DFT results

At the r²SCAN level, TlHgGaF6 (P312) shows a conduction-band density-of-states effective mass of 0.75 m₀, an effective density of states in the conduction band at room temperature of 1.6e+19 cm^-3, a CB1–CB2 separation of 3.82 eV, an effective hole mass of 1.6 m₀, a density-of-states mass md* for holes of 2.4 m₀ and a valence band effective density of states Nv at room temperature of 9.3e+19 cm^-3.
At the r2SCAN+rVV10 level, C32H30Si2 (P-1) shows an E_hull of 170 meV atom⁻¹, a cohesive energy Ec of 5.10 eV/atom and a mass per unit volume of 1.26 g/cc.
According to r²SCAN, TaMnSi (Pnma) has an elastic tensor component C11 of 375 GPa, an elastic tensor component C12 of 180 GPa, an elastic tensor component C13 of 102 GPa, an elastic tensor component C22 of 306 GPa, an elastic tensor component C23 of 137 GPa and an elastic tensor component C33 of 373 GPa.
According to r²SCAN, BaAg2SnGe (I4mm) has a Ba 5d partial density of states at the Fermi level per eV per Ba atom of 0.37, an Ag 4d partial density of states at the Fermi level per eV per Ag atom of 0.070, a Sn 5s partial density of states at the Fermi level per eV per Sn atom of 0.038, a Sn 5p partial density of states at the Fermi level per eV per Sn atom of 0.57, a Ge 4s partial density of states at the Fermi level per eV per Ge atom of 0.042 and a Ge 4p partial density of states at the Fermi level per eV per Ge atom of 0.44.
According to r²SCAN, HfFe5P3 (P21/m) has an intraband plasma frequency of 1.93 eV, a square root of the mean-square Fermi velocity of 2.07 ×10⁵ m/s, a resistivity–mean free path product (ρλ) of 30.5 ×10⁻¹⁶ Ω m², a lowest free-carrier plasma energy of 1.72 eV, a Drude plasma energy (maximum over directions) of 2.24 eV and a resistivity–mean free path product along the best axis of 24.7 ×10⁻¹⁶ Ω m².
At the r²SCAN level, BaPd5Al2 (Immm) shows an Im ε_inter at ħω = 0.5 eV of 35, an Im ε_inter at ħω = 0.75 eV of 32, an Im ε_inter at ħω = 1 eV of 27, an Im ε_inter at ħω = 1.25 eV of 25, an Im ε_inter at ħω = 1.5 eV of 23 and an Im ε_inter at ħω = 2 eV of 20.
According to r²SCAN, SrCaGa3 (Cmcm) has an elastic tensor component C44 of 34.0 GPa, an elastic tensor component C55 of 31.4 GPa and an elastic tensor component C66 of 29.3 GPa.
At the r2SCAN+rVV10 level, C16H14N6O (P-1) shows a conduction-band density-of-states effective mass of 7.9 m₀, an effective density of states in the conduction band at room temperature of 5.6e+20 cm^-3, a CB1–CB2 separation of 0.01 eV, an effective hole mass of 23 m₀, a density-of-states mass md* for holes of 12 m₀ and a valence band effective density of states Nv at room temperature of 1.1e+21 cm^-3.
According to r²SCAN, MgGe(PO4)2 (C2/m) has a mean Bader effective charge QB of Mg of 1.79 e, a mean Bader effective charge QB of Ge of 2.66 e, a mean Bader effective charge QB of P of 3.89 e and a mean Bader effective charge QB of O of -1.53 e.
According to r2SCAN+rVV10, Rb2LiCmBr6 (Fm-3m) has a calculated bandgap energy of 3.60 eV.
According to r²SCAN, LaNi5Si3 (Cmcm) has a La 5d partial density of states at the Fermi level per eV per La atom of 0.46, a La 4f partial density of states at the Fermi level per eV per La atom of 0.058, a Ni 3d partial density of states at the Fermi level per eV per Ni atom of 0.42 and a Si 3p partial density of states at the Fermi level per eV per Si atom of 0.29.
At the r2SCAN+rVV10 level, C7H13NO2S2 (P21) shows a C 2p orbital occupancy per atom of 2.8, a normalized first moment of the occupied C 2p projected density of states about the VBM of -5.53 eV, a H 1s orbital occupancy per atom of 0.7, a normalized first moment of the occupied H 1s projected density of states about the VBM of -5.67 eV, an O 2p orbital occupancy per atom of 4.7 and a normalized first moment of the occupied O 2p projected density of states about the VBM of -4.25 eV.
At the r2SCAN+rVV10 level, ScI2Br (Immm) shows an effective mass of electrons of 0.95 m₀.
According to r2SCAN+rVV10, MnNbS4 (C2/m) has a d ln μ/d ln V of the magnetic moment μ of 0.55 and a bulk modulus B of 32.6 GPa.
According to r2SCAN+rVV10, Tl3LaBr6 (P21/c) has an E_f of -1.46 eV/atom.
At the r²SCAN level, Ni5Ge (C2/m) shows a mean atomic volume of 10.9 Å³ per atom.
At the r²SCAN level, BaNi5P3 (Cmcm) shows a ρλ along the worst axis of 31.2 ×10⁻¹⁶ Ω m².
At the r²SCAN level, Sm4Mg7Ge6 (C2/m) shows an elastic tensor component C46 of -4.6 GPa.
According to HSE06, BaAg2SiSe2S2 (C2) has a calculated bandgap energy of 1.54 eV.
According to r²SCAN, BaIr3Si7 (R-3c) has a principal component of the electric field gradient at the barium site of 12.9 ×10²¹ V/m², a Ba quadrupolar asymmetry parameter ηQ of 0.00, a magnitude of CQ(Ba) of 73.4 MHz and a max. NQR freq. (Ba) of 36.7 MHz.
At the r²SCAN level, Ba2TmReO6 (Fm-3m) shows an O 2p orbital occupancy per atom of 5.0 and an O 2p-band center vs. EF (occupied states) of -4.40 eV.
According to r2SCAN+rVV10, La6In2NF (Fm-3m) has a La 5d orbital occupancy per atom of 2.0, a La 5d-band center vs. EF (occupied states) of -1.67 eV, a La 4f orbital occupancy per atom of 0.1, a La 4f-band center vs. EF (occupied states) of -1.92 eV, an In 5s orbital occupancy per atom of 1.2 and an In 5s-band center vs. EF (occupied states) of -5.37 eV.
According to HSE06, Cu2CdTe3O8Cl2 (P2/c) has a max abs(m) in Cu atomic spheres of 0.74 μB.
At the r²SCAN level, La2PdAg (P21/m) shows a bare Drude plasma energy of 3.62 eV, a minimum unscreened plasma energy over polarizations of 3.12 eV, a lowest plasmon energy ħω_pl of 10.79 eV, a LSPR quality factor −ε′/ε″ (λ = 633 nm) of 0.30, a solar absorptance of an opaque sample of 42 % and a fraction of daylight transmitted by a 10-nm-thick film of 37 %.